DFT results

PBEsol ΔSCF on r2SCAN+rVV10 geometries gives a surface Ga atom (bonded to 4 O; level with the adsorbate-free surface's top heavy atom; one of 2 alike) beside intact adsorbed HCOOH on pristine (010) facet of β-phase Ga2O3 (coverage 0.73 per nm²) (remark: its lab check passed, but had no case like this; the surface is metastable, as it has a lower form; at best metastable, as a reacted form is lower; a bond of the surface opens) a core-level Ga 2p3/2 binding-energy shift (relative to the substrate's own line) of 0.11 eV. HSE06 ΔSCF on r2SCAN+rVV10 geometries gives a surface Ga atom (bonded to 3 N, and to Cl of the adsorbate; 0.2 Å below the adsorbate-free surface's top heavy atom; one of 2 alike) beside reacted SiHCl3 (split into Cl2HSi (on Ga and N) and Cl (on Ga)) on bare, unpassivated (10-10) GaN (coverage 1.01 per nm²) (remark: its lab check passed, but had no case like this; other products may be lower) a core-level Ga 2p3/2 binding-energy shift (relative to the substrate's own line) of 0.49 eV.